Simulation summary

Si(100)(2×1)-F, one F atop each dimer atom, etch step (*Ge)SiF3 + *Ge-F → *Ge + *Ge + SiF4(g) (SiF4 leaving, with a neighbour's F; once the site has reacted with 2 F2; Ge in place of three of the site's Si neighbours), 1.18 nm² surface cell | r2SCAN+rVV10 | Si-F distance at the transition state (a bond that the reaction forms) 1.68 Å | Ge-F distance at the transition state (a bond that the reaction breaks) 2.13 Å | Si-Ge distance at the transition state (a bond that the reaction breaks) 2.72 Å | lower bound on the transition state's imaginary frequency 68 cm-1
amorphous SiO2 surface with a coverage of 4.1 OH/nm², etch step (*O)3SiF + PF3(g) → (*O)2SiF2 + *OPF2 (PF3 breaking the Si-O back bond), at the Si atom initially bonded to one F (1.58 Å) and three O (1.60, 1.61, 1.63 Å), 1.63 Å bond cleaved, 1.45 nm² surface cell | r2SCAN+rVV10 (remark: one patch of a glass that a learned potential made; one site of one small amorphous model; the reference surface relaxed to a lower form; the surface is metastable, as it has a lower form) | Si-F distance at the transition state (a bond that the reaction forms) 1.82 Å | O-P distance at the transition state (a bond that the reaction forms) 2.07 Å | F-P distance at the transition state (a bond that the reaction breaks) 1.95 Å | Si-O distance at the transition state (a bond that the reaction breaks) 1.77 Å